Computed values

## an adlayer of CH3C on Co/Si-terminated CoSi2(110), 1.21 nm² cell
rev-vdW-DF2 results
Φ at 0.8 adsorbates per nm²: 4.78 eV
average net Bader charge on each adsorbate at 0.8 nm^-2: -1.52 e
Φ at 3.3 adsorbates per nm²: 4.25 eV
average net Bader charge on each adsorbate at 3.3 nm^-2: -1.52 e
Φ at 4.9 adsorbates per nm²: 4.01 eV
average net Bader charge on each adsorbate at 4.9 nm^-2: -1.55 e

## single Ni atom on suspended graphene with a one-ring pore (six C atoms removed) and O substituted at its 6 rim sites, as-landed position, N_sheet = 66 with PBC
r2SCAN+rVV10 results
work function on the side with the atom: 3.71 eV

## initially bare Cu(110), after adsorbing 22.3 O per nm², 0.72 nm² cell
RPBE//r2SCAN+rVV10 results
remark: a rebuilt layer, which a real surface needn't reach; r2SCAN+rVV10 missed its lab check on level shifts; r2SCAN+rVV10's magnetism here may be an artefact
work function: 5.07 eV
shift in work function (ΔΦ) caused by the surface modification: 0.77 eV

## Al3Sc in Pm-3m, free-standing 0.71 nm thick (111) film, 3 atomic layers, with 3.5 O atoms/nm² adsorbed in an ordered layer on the top face
PBEsol on rescaled r2SCAN geometries results
remark: this method missed its lab check on elements' work functions
work function Φ averaged over both faces: 4.29 eV

## Re adatom on free-standing graphene with a divacancy having 4 edge C atoms substituted by O, as-landed position, N_sheet = 70 with PBC
r2SCAN+rVV10 results
work function on the side with the atom: 3.94 eV

## pseudomorphic Ni/Al(100), 1 monolayer
r2SCAN+rVV10 results
work function: 4.53 eV
closest film–substrate contact to Al, first film layer: 2.37 Å
surface-layer spin moment per atom, magnitude, from Hirshfeld analysis: 0.00 μ_B
E_d − E_F of the surface layer: -1.37 eV

## Mo (molybdenum) in Im-3m, no. 229, free-standing (111) slab, 0.18 nm thick,, 2 ML thick
RPBE on rescaled r2SCAN geometries results
remark: this method missed its lab check on elements' work functions; counted from a Fermi level inside its gap
work function: 4.28 eV

## an adlayer of atomic Si on Ni(111), 0.85 nm² cell
rev-vdW-DF2 results
remark: lies above a mixture of thinner and denser layers in rev-vdW-DF2
Φ at 4.7 adsorbates per nm²: 5.06 eV
average net Bader charge on each adsorbate at 4.7 nm^-2: 0.34 e
Φ at 7.1 adsorbates per nm²: 5.03 eV
average net Bader charge on each adsorbate at 7.1 nm^-2: 0.32 e
Φ at 9.4 adsorbates per nm²: 4.91 eV
average net Bader charge on each adsorbate at 9.4 nm^-2: 0.26 e